DFT results

We ran PBEsol on a neutral cesium vacancy defect in Cs2F6Mo (#164) (27-atom host supercell, chemical potentials taken from the elemental phases) and found that its formation enthalpy is 2.85 eV. We ran r2SCAN+rVV10 on a neutral Co vacancy (next to 10 Co and 2 V) in VCo7 (Fm-3m) (32-atom cell, Co-rich) (remark: doubtful) and found that its formation enthalpy is 1.87 eV. When a neutral silicon vacancy defect (site 5 of 6) in Ge3Si6Sn (#8) (30-atom host supercell, chemical potentials taken from the elemental phases) is calculated with r²SCAN (remark: doubtful), the formation enthalpy is 2.36 eV. We ran PBEsol on a neutral zinc-on-cobalt antisite in CoGa2Sc4Zn (#166) (32-atom host supercell, chemical potentials taken from the elemental phases) and found that its formation enthalpy is -0.28 eV. We ran r²SCAN on a neutral magnesium vacancy defect in Cd3MgSe4 (#156) (32-atom host supercell, chemical potentials taken from the elemental phases) and found that its formation enthalpy is 5.34 eV. We ran PET-MAD-S 1.6 (machine-learned potential) on a neutral arsenic-on-palladium antisite (12-fold site) in As2InPd7Sb2 (#12) (48-atom host supercell, chemical potentials taken from the elemental phases) and found that its formation enthalpy is 1.53 eV. We ran r²SCAN on a neutral nickel vacancy defect in Al5Mo2Ni (#123) (32-atom host supercell, chemical potentials taken from the elemental phases) (remark: doubtful) and found that its formation enthalpy is 1.24 eV. We ran PBEsol on a neutral O vacancy (site 2 of 4) in MgCu2P2O8 (C2) (52-atom cell, from the pure elements) (remark: doubtful) and found that its formation enthalpy is 3.25 eV.